Task: estimate the MACE-MPA-0 (machine-learned potential) result for a (010) slab of Cu2SnS3 (Cc) (11.4 Å film).
Answer: γ_surf 0.44 J m⁻²

Q: What does EAM (force field) give for a (11-20) slab of TaCo2Cu (P3m1) (8.0 Å film)?
A: The γ_surf is 1.82 J m⁻².